Compound, Symmetry, System, Functional, Remark, Result, lab value
V3Cu5, #38, -, DFT-r2SCAN, doubtful, formation energy 0.14 eV atom⁻¹, -
In4P3Bi, #215, same cell size and shape as In4As3Bi, DFT-r2SCAN, without LO-TO splitting, top zone-centre optical mode 261 cm⁻¹, -
YScSi, #129, -, MACE-MPA-0 (machine-learned potential), without LO-TO splitting, top zone-centre optical mode 245 cm⁻¹, -
CsRbHgO2, #107, -, DFT-HSE06, -, computed energy band gap 3.51 eV, -
Sn2Ge3C, #8, -, DFT-r2SCAN, -, formation energy 0.34 eV atom⁻¹, -
CdTe, -, -, DFT-HSE06, -, computed minimum direct energy gap 1.516 eV, "band gap = 1.44 eV (β, 300 K)"
Mg2PtZn3, R-3m, -, DFT-HSE06, -, lowest optical phonon frequency at Γ (imaginary shown as negative) 71.66 cm⁻¹, -
ReWSe2Te2, P3m1, -, MS-PBEl, -, net spin moment 0.11 μB/atom, -
YSc5AlN7, #160, uniaxially strained by -1% along [1-100], r²SCANh, -, computed energy band gap 1.00 eV, -
InGa4As2Sb3, #160, -, DFT-PBEsol, -, volume per atom 27.3 Å3/atom, -
Zr2TiFe3, #166, -, DFT-PBEsol, -, B0 159 GPa, -
Cd3Hg3S2Se4, #156, -, DFT-PBEsol, -, arithmetic mean of the Voigt and Reuss shear moduli 14.64 GPa; E_Hill 40.27 GPa; single-crystal elastic constant C11 74.30 GPa; single-crystal elastic constant C12 46.85 GPa; single-crystal elastic constant C13 39.10 GPa; single-crystal elastic constant C33 85.53 GPa, -
BaPtF6, #166, -, DFT-PBEsol, -, formation energy -2.42 eV atom⁻¹, -
PtCu, #63, -, mBEEF, -, computed energy band gap 0.00 eV, -
KNO2, Imm2, -, r²SCAN+D3(BJ), -, formation energy -1.01 eV atom⁻¹, KNO2 (monoclinic): formation enthalpy = -354 kJ/mol
In2Al2SbAs3, #8, -, vdW-DF-cx, doubtful: the gap is so narrow that the bands may be inverted, electron effective mass 0.04 m0, -